First-principles data

When SrMnCoAs$_2$ (space group #119) ((001) in-plane biaxial strain of -0.8%) is calculated with DFT-PBEsol (remark: doubtful), the (001) out-of-plane strain is 1.832 %.

When Na$_2$HgO$_2$ (space group #139) ((001) in-plane biaxial strain of +0.8%) is calculated with DFT-PBE, the (001) out-of-plane strain is -0.206 %.

When Sn$_2$GeC (space group #115) ((001) in-plane biaxial strain of -1%) is calculated with DFT-r2SCAN, the (001) out-of-plane strain is 0.864 %.

When Fe$_2$Ni$_4$GeSi (space group #123) ((001) in-plane biaxial strain of -1%) is calculated with DFT (LDA), the (001) out-of-plane strain is 1.243 %.

When CuAu-I-type GaAs$_{0.5}$Sb$_{0.5}$ ((001) in-plane biaxial strain of +2.4%) is calculated with DFT-r2SCAN, the (001) out-of-plane strain is -2.068 %.

We ran DFT-PBEsol on ordered AlP$_{0.75}$As$_{0.25}$ (space group #121) ((001) in-plane biaxial strain of -1%) and found that its (001) out-of-plane strain is 1.020 %.

We ran DFT-PBE on BaMnGe (space group #129) ((001) in-plane biaxial strain of -1.6%) and found that its (001) out-of-plane strain is 2.511 %.

When ordered CdSe$_{0.5}$Te$_{0.5}$ (space group #115) ((001) in-plane biaxial strain of +1%) is calculated with DFT-PBEsol, the (001) out-of-plane strain is -1.448 %.

We ran DFT-r2SCAN on tungsten trioxide (WO$_3$) (space group #113) ((001) in-plane biaxial strain of -1.2%) and found that its (001) out-of-plane strain is 1.636 %.

When VMnZn$_6$ (space group #123) ((001) in-plane biaxial strain of -2.4%) is calculated with DFT-PBEsol (remark: doubtful), the (001) out-of-plane strain is 2.351 %.

We ran DFT (LDA) on InTlSe$_2$ (space group #140) ((001) in-plane biaxial strain of +0.75%) and found that its (001) out-of-plane strain is -0.477 %.

We ran DFT-PBEsol on PbHfO3 (space group I4/m) (+3% biaxial strain in the (001) plane) and found that its (001) out-of-plane strain is -0.963 %.

When tetragonal sodium alanate ((001) in-plane biaxial strain of -4.5%) is calculated with DFT-PBE, the (001) out-of-plane strain is 3.353 %.

We ran DFT-PBEsol on ordered TiSi$_{0.625}$Ge$_{0.375}$ (space group #10) ((001) in-plane biaxial strain of +4.5%) and found that its (001) out-of-plane strain is -4.798 %.

When Mn$_6$SnGeC$_2$ (space group #123) ((001) in-plane biaxial strain of -4.5%) is calculated with DFT-PBEsol, the (001) out-of-plane strain is 2.564 %.

We ran DFT-PBEsol on lithium hexafluoromanganate(IV) (Li$_2$MnF$_6$) (space group #136) ((001) in-plane biaxial strain of -2.4%) and found that its (001) out-of-plane strain is 1.386 %.

We ran PBE+D3(BJ) on tetragonal tin monoxide ((001) in-plane biaxial strain of +0.5%) and found that its (001) out-of-plane strain is -0.337 %.

When paramelaconite (Cu$_4$O$_3$) ((001) in-plane biaxial strain of +2.4%) is calculated with DFT (LDA), the (001) out-of-plane strain is -2.608 %.

When BaSrSi4 (space group I-4m2) (-1.5% biaxial strain in the (001) plane) is calculated with DFT-PBEsol, the (001) out-of-plane strain is 0.553 %.

We ran DFT-r2SCAN on Cu$_{15}$Al$_4$ (space group #123) ((001) in-plane biaxial strain of -1%) and found that its (001) out-of-plane strain is 1.339 %.

We ran DFT-r2SCAN on Hf4ZrN5 (space group I4/mmm) (-2% biaxial strain in the (001) plane) and found that its (001) out-of-plane strain is 0.879 %.

We ran DFT-PBEsol on KCuVN2 (space group P-4m2) (-1.5% biaxial strain in the (001) plane) and found that its (001) out-of-plane strain is 0.669 %.

When Mg$_2$SO (space group #123) ((001) in-plane biaxial strain of +0.5%) is calculated with DFT-PBEsol, the (001) out-of-plane strain is -0.255 %.

When SnSi$_2$CGe$_2$ (space group #119) ((001) in-plane biaxial strain of +0.8%) is calculated with DFT-PBEsol, the (001) out-of-plane strain is -0.940 %.

When Sr$_2$ZrRuO$_6$ (space group #87) ((001) in-plane biaxial strain of +1.2%) is calculated with DFT-r2SCAN, the (001) out-of-plane strain is -0.707 %.

We ran DFT-PBEsol on matlockite-type SrFCl ((001) in-plane biaxial strain of -1.2%) and found that its (001) out-of-plane strain is 1.325 %.

When Cu$_2$In$_2$SnSb (space group #115) ((001) in-plane biaxial strain of +3%) is calculated with DFT-PBEsol, the (001) out-of-plane strain is -2.123 %.

When D022 TaGa$_3$ ((001) in-plane biaxial strain of -1%) is calculated with DFT-PBEsol, the (001) out-of-plane strain is 0.496 %.

When ZrNbN$_2$ (space group #123) ((001) in-plane biaxial strain of -3%) is calculated with DFT-PBEsol, the (001) out-of-plane strain is 1.210 %.

We ran DFT-PBE on chalcopyrite AgGaS2 (space group I-42d) (-2% biaxial strain in the (001) plane) and found that its (001) out-of-plane strain is 2.768 %.

We ran DFT-PBEsol on niobium phosphide (NbP) (space group #109) ((001) in-plane biaxial strain of +1.5%) and found that its (001) out-of-plane strain is -1.402 %.

When Pt2Si (space group I4/mmm) (+0.5% biaxial strain in the (001) plane) is calculated with DFT-PBEsol, the (001) out-of-plane strain is -0.646 %.